{"formula": "low-density a-InGaZnO4 (4.75 g/cm³) with interstitial O", "case": "at a site where it rests at charge 0 as a peroxide ion, with O bonded to Zn at 1.96 Å, Ga at 2.13 Å, and O bonded to Zn at 2.02 Å, In at 2.16 Å", "xc": "HISS", "remark": "a learned potential made the glass; not checked against measurements, and a related check on crystals missed; a single hole may be bound too weakly; one site in one model", "transition level below conduction band (0/-1) [eV]": 1.27, "transition level below conduction band (-1/-2) [eV]": 1.23, "transition level above valence band (0/-1) [eV]": 2.32, "transition level above valence band (-1/-2) [eV]": 2.36}
{"formula": "an adatom of Ru on free-standing monolayer h-BN", "xc": "rev-vdW-DF2", "remark": "the conduction band edge is a weakly bound state; such values missed their lab check", "transition level below conduction band (+1/0) [eV]": 4.18, "transition level below conduction band (0/-1) [eV]": 0.52}
{"formula": "N_O defect in amorphous Ga2O3", "case": "at an O site with original Ga–O bond lengths of 1.82, 1.84 and 1.89 Å", "xc": "DD-PBE0", "remark": "a learned potential made the glass; not checked against measurements, and a related check on crystals missed; one site in one model", "transition level below conduction band (+1/-1) [eV]": 1.75, "transition level above valence band (+1/-1) [eV]": 2.99}
{"formula": "substitutional F at the O site in a-InGaZnO with In:Ga:Zn = 5:1:3", "case": "oxygen position formerly bound to one gallium (1.88 Å) and three indium atoms (2.16, 2.18, 2.23 Å)", "xc": "HISS", "remark": "a learned potential made the glass; not checked against measurements; one site in one model; includes a lasting rearrangement of the glass", "transition level below conduction band (+1/-1) [eV]": -0.72}
{"formula": "hydrogen interstitial (H_i) in a-In-Ga-Zn-O with In:Ga:Zn = 1:3:6", "case": "N = 154 atoms, sample 7", "xc": "HSE06 (relaxed in HSE06)", "remark": "a learned potential made the glass; not checked against measurements; the RPA puts such levels lower in energy", "transition level below conduction band (+1/-1, between each charge's most stable site, counting only the hydride at -1) [eV]": -0.34, "transition level below conduction band (+1/-1, between each charge's most stable site) [eV]": -0.22}
{"formula": "N-doped amorphous In-Ga-O (one N_O, In:Ga = 3:1)", "case": "O site with Ga–O = 1.82 Å and In–O = 2.23, 2.24 Å before defect formation", "xc": "HISS", "remark": "a learned potential made the glass; not checked against measurements, and a related check on crystals missed; one site in one model", "transition level below conduction band (+1/-1) [eV]": 0.85, "transition level above valence band (+1/-1) [eV]": 2.35}
{"formula": "+2 charge state of the peroxide created when holes self-trap in amorphous 1:4:1 In-Ga-Zn oxide", "case": "on atoms up to a few Å from a valence-band-edge O atom initially bound to Ga at 1.83 and 1.84 Å and to Zn at 1.96 Å", "xc": "HSE06 (relaxed in HSE06)", "remark": "a learned potential made the glass; not checked against measurements, and a related check on crystals missed; one site in one model", "transition level below conduction band (+2/0) [eV]": 1.93, "transition level above valence band (+2/0) [eV]": 0.99}
{"formula": "F on O's site in amorphous In-Ga oxide (In:Ga = 1:2)", "case": "at an O site originally bonded to Ga at 1.78 Å, In at 2.05 Å, In at 2.12 Å", "xc": "r2SCAN meta-GGA", "remark": "a learned potential made the glass; not checked against measurements; one site in one model; in a larger cell the conduction band may take its electrons; includes a lasting rearrangement of the glass", "transition level below conduction band (+1/-1) [eV]": -0.54}